Computed values

With DFT (PBE), we obtain for HfTaNbC₃ (space group #156) a N(E) within ~0.4 eV of E_F of 0.293 states/eV per atom. With DFT (PBE), we obtain for ordered Ga₀.₁₂₅Al₀.₈₇₅As (space group #12) a N(E) within ~0.4 eV of E_F of 0.254 states/eV per atom. With revTPSS, we obtain for TaWMoN₃ (space group #156) a N(E) within ~0.4 eV of E_F of 0.465 states/eV per atom. With DFT (PBE), we obtain for W₃O₈ (space group #65) a N(E) within ~0.4 eV of E_F of 0.328 states/eV per atom. With DFT (r2SCAN), we obtain for the point defect Cl_{C} in orthorhombic W₂C (substitution level 1/8) a N(E) within ~0.4 eV of E_F of 0.463 states/eV per atom. With DFT (PBEsol), we obtain for Mg (space group Im-3m) a N(E) within ~0.4 eV of E_F of 0.427 states/eV per atom, an elastic modulus C11 of 36.26 GPa, an elastic modulus C12 of 37.64 GPa and an elastic modulus C44 of 32.57 GPa. Calculations on NiCuSi (space group #216) with DFT (r2SCAN) yield a N(E) within ~0.4 eV of E_F of 0.453 states/eV per atom. Calculations on SnCrO4 (space group Cmmm) with DFT-LDA yield a N(E) within ~0.4 eV of E_F of 0.313 states/eV per atom, a spin polarization near the Fermi level of 99.93 % and a maximum local spin moment of 1.984 μB. Calculations on the point defect Zn_{Ge} in C54 TiGe₂ (substitution level 1/24) with DFT (PBEsol) yield a N(E) within ~0.4 eV of E_F of 0.418 states/eV per atom. Calculations on a neutral Si vacancy (site 5 of 5) in W4Ge3Si5 (space group Pm) (24-atom cell) with DFT (PBEsol) yield a N(E) within ~0.4 eV of E_F of 0.353 states/eV per atom. Calculations on the point defect Ge_{Sn}× in SnSi₂Ge₃ (space group #156) (simulation box of 24 atoms) with DFT (PBEsol) (remark: doubtful) yield a N(E) within ~0.4 eV of E_F of 0.058 states/eV per atom. With DFT (r2SCAN), we obtain for the point defect Fe_{Co} in costibite CoSbS (space group #31) (substitution level 1/8) (remark: doubtful) a N(E) within ~0.4 eV of E_F of 0.194 states/eV per atom. Calculations on RuSi₂ (space group #225) with DFT (PBE) yield a N(E) within ~0.4 eV of E_F of 0.650 states/eV per atom. With DFT (PBEsol), we obtain for the point defect Cd_{Au} (site 3 of 3) in AgCuAu₃Sn₃ (space group #6) (16.7% Cd-doped) a N(E) within ~0.4 eV of E_F of 0.406 states/eV per atom. Calculations on the point defect Zn_{Pd}× (site 1 of 2) in ordered Pd₃Zn₀.₅Hg₀.₅ (space group #187) (simulation box of 24 atoms) with DFT (r2SCAN) (remark: doubtful) yield a N(E) within ~0.4 eV of E_F of 0.619 states/eV per atom. With DFT (PBE), we obtain for a neutral Hf vacancy (next to 4 N) in Hf4CN2 (space group Cmme) (28-atom cell) a N(E) within ~0.4 eV of E_F of 0.385 states/eV per atom.